Computed values

| compound | symmetry | functional | result |
|---|---|---|---|
| trigonal NaBiMgBr₆ | P3̄1c | r²SCAN+rVV10 | Bader volume averaged over Na sites 9.9 Å³; Bader volume averaged over Bi sites 21.9 Å³; Bader volume averaged over Mg sites 5.9 Å³; Bader volume averaged over Br sites 39.1 Å³ |
| C14H12CdN4O5S2 | C2/c | r²SCAN+rVV10 | B/G 2.83; longitudinal elastic wave velocity (vl) 3.74 km/s; shear wave velocity 1.84 km/s; Debye-averaged speed of sound 2.06 km/s; Debye temperature θD 274 K; theoretical minimum κL 0.82 W m⁻¹ K⁻¹ |
| Sc2Co2Ge | Immm | r²SCAN | Sc 3d contribution to N(EF) in states per eV per Sc atom 0.38; Co 3d contribution to N(EF) in states per eV per Co atom 0.37; Ge 4s contribution to N(EF) in states per eV per Ge atom 0.009; Ge 4p contribution to N(EF) in states per eV per Ge atom 0.24 |
| orthorhombic Nb₂WSi₆ | C222 | r²SCAN | total DOS at the Fermi energy calculated with SOC 0.28 per eV per atom; cohesion energy calculated with SO coupling 5.79 eV atom⁻¹ |